Calculated properties

Task: estimate the DFT-r2SCAN result for Cl replacing Si at the (211) twin in C11b-structured WSi₂ (substitutional at a Si site 2.0 Å from the GB plane, one solute per 0.85 nm²) (remark: not checked against measurements).
Answer: segregation energy from a substitutional site in bulk WSi2 (negative if bound) -0.11 eV

Q: What does DFT-r2SCAN give for W occupying Si sites at the coincidence-lattice interface of tetragonal WSi₂(110) against N-terminated TiN(111) (Si-site antisite (1.3 Å from the interface plane, one per 0.71 nm²), 4:9 commensurate cells, misorientation 0.2°, TiN strains 1.2% and 0.4%) (remark: not checked against measurements; an idealized interface, with no sites tried inside the TiN)?
A: The segregation energy from a substitutional site in bulk WSi2 (negative if bound) is -3.27 eV.